Computed values

silicon phosphide (SiP), nanosheet, bilayer, 0° twist, P atop P; vdW-DF3-opt2; IP 5.90 eV
Eu₂Li₂Te₂HF in No. 11, periodic 2/2 multilayer; r²SCAN; formation enthalpy -1.86 eV atom⁻¹
GdYIn2Al4 in P4/mmm, 1 + 1 superlattice; PET-OMat-S (machine-learned potential); B_0 64 GPa
AuInGeS₄ in No. 82; GGA-PBEsol; mean atomic volume 22.1 Å^3/atom